{"formula": "Na2Ni3O6", "sg": "P-1", "xc": "r²SCAN+U", "Ni–O nearest-neighbor distance [angstrom]": 1.86, "Na–O nearest-neighbor distance [angstrom]": 2.33}
{"formula": "Tl6Se2S", "sg": "C2/m", "xc": "r²SCAN+rVV10", "ΔH_f [eV/atom]": -0.42}
{"formula": "Zr2Ru5InSi2", "sg": "P4/mbm", "xc": "r²SCAN", "mean Zr Bader volume [Å^3]": 13.5, "mean Ru Bader volume [Å^3]": 18.9, "mean In Bader volume [Å^3]": 15.8, "mean Si Bader volume [Å^3]": 9.6}
{"formula": "C4H6MnO5", "sg": "Pna21", "xc": "r²SCAN+U+rVV10", "incompressibility [GPa]": 31}
{"formula": "Hf4GaSb", "sg": "P4/mcc", "xc": "r²SCAN", "computed electronic band gap E_g with SOC included [eV]": 0.00}
{"formula": "LaRu4P12", "sg": "Im-3", "xc": "r²SCAN", "D(E_F) [per eV per atom]": 0.26}
{"formula": "Sr3Fe2ZrO9", "sg": "P-3m1", "xc": "r²SCAN+U", "volume per atom [Å3/atom]": 12.3}
{"formula": "Rb3TaCl7", "sg": "P4/mbm", "xc": "r²SCAN+rVV10", "convex hull distance ΔE_hull [meV atom⁻¹]": 46, "E_coh per atom [eV/atom]": 3.82, "crystal density [g/cm3]": 3.45, "formation energy per atom including spin-orbit coupling [eV/atom]": -2.002}
{"formula": "Ag2PdP2O7", "sg": "C2/c", "xc": "r²SCAN shifted to the HSE06 gap", "absorption threshold for vertical transitions at α = 1 μm⁻¹ [eV]": 3.34, "computed E_onset − E_g [eV]": 0.20, "absorption threshold for vertical transitions at α = 10 μm⁻¹ [eV]": 3.73, "589 nm absorption coefficient due to k-conserving transitions [per μm]": 0.00, "theoretical maximum power conversion efficiency of a 0.5 μm thick solar cell from direct absorption [%]": 1.9}
{"formula": "C11H15BO3", "sg": "P-1", "xc": "r²SCAN+rVV10", "splitting of the top two valence bands [eV]": 0.30}
{"formula": "TlPrMo2O8", "sg": "Pbcn", "xc": "HSE", "remark": "4f levels left out", "computed minimum direct band gap [eV]": 4.52, "computed electronic band gap E_g with SOC included [eV]": 4.34, "computed smallest direct gap including spin–orbit coupling (SOC) [eV]": 4.50}
{"formula": "Sc3Co2Al", "sg": "P4/mmm", "xc": "r²SCAN", "average net Bader charge per Sc atom [e]": 1.41, "average net Bader charge per Co atom [e]": -1.54, "average net Bader charge per Al atom [e]": -1.14}